L10 NiFe, P = 15 GPa by PBE -> DOS(EF) 0.573 states/eV per atom, average band velocity magnitude at EF 4.858 10⁵ m/s, spin polarization ratio near the Fermi energy -14.45 %, max. atomic spin moment ms 2.414 Bohr magnetons [experimental value: Fe0.5Ni0.5 (alloy, Fm-3m) at ambient pressure: ordered moment 2.54 μB (single crystal, for Fe, 300 K, disordered, neutron scattering)]
ScAlN2 (space group Cm, #8), uniaxially strained by +1.5% along [001] by r²SCAN -> electron effective mass 1.18 m0
RbPbI2Br (space group P4/mmm), at 2 GPa by PET-OMAD-S (machine-learned potential) (remark: without LO-TO splitting) -> highest optical phonon frequency at Γ 141 cm^-1
Ni6GeSi (space group P4/mmm, #123) by r²SCAN (remark: doubtful) -> average DOS within approximately ±0.2 eV of the Fermi level 0.496 states/eV per atom
Pd2NiGe2Si (space group P-4m2, #115), (001) plane strained biaxially by -3.6% by SevenNet-l3i5 (machine-learned potential) (remark: doubtful: it relaxed to a cell whose proportions differ from the given one's by over 8%) -> mean atomic volume 15 Å³/atom
ZrWMo2Se2Te6 (space group Pm), at 4 GPa by r2SCAN+rVV10 -> average DOS within approximately ±0.4 eV of the Fermi level 0.356 states/eV per atom
ScAl3C3 (space group P63/mmc, #194), (0001) plane strained biaxially by +2.25% by BLYP (remark: without LO-TO splitting) -> highest optical phonon frequency at Γ 775 cm^-1
Ga2S2Te (space group I41md, #109), P = 2 GPa by PBE+D3 -> calculated Eg 1.9 eV
Mg3HgS2Se2 (space group Cm, #8), lattice parameters set to Cd3HgS2Se2 values by GLLB-SC (remark: doubtful) -> hole effective mass mh* harmonically averaged over directions 0.855 m0
GdCu3Ga7 (space group R-3c) by PBE+U -> mean atomic volume 17 Å³/atom
Al3PAs2 (space group I-4m2, #119), [100] axis strained by +2.25%, remaining dimensions unchanged by GFN1-xTB (tight binding) -> E(ε) − E(0) 3.842 meV/atom, σ_uniaxial (tensile > 0) 2.465 GPa
InGa5N6 (space group Cm, #8) by r²SCAN -> mean atomic volume 12 Å³/atom
NaCl by WC -> calculated direct gap Eg,dir 5.057 eV [experimental value: band gap 8.5 eV (rock-salt, approximate)]
InAlO3 (space group C2/m) by r2SCAN+rVV10 -> calculated Eg 2.6 eV
TaNb5N6 (space group P-6m2, #187), P = 5 GPa by PBE -> a-axis length 2.966 Å, unit-cell edge length c 16.64 Å, theoretical density 9.560 g/cm3, average nearest-neighbor distance ⟨dNN⟩ 2.201 Å, minimum distance from Nb to its nearest neighbors 2.199 Å, largest Nb–ligand distance in the first coordination shell 2.212 Å
GeSb2S4 (space group R3m, #160) by rev-vdW-DF2 -> a-axis length 3.864 Å, unit-cell edge length c 37.72 Å, theoretical density 4.539 g/cm3, average nearest-neighbor distance ⟨dNN⟩ 2.661 Å, minimum distance from S to its nearest neighbors 2.527 Å, largest S–ligand distance in the first coordination shell 2.915 Å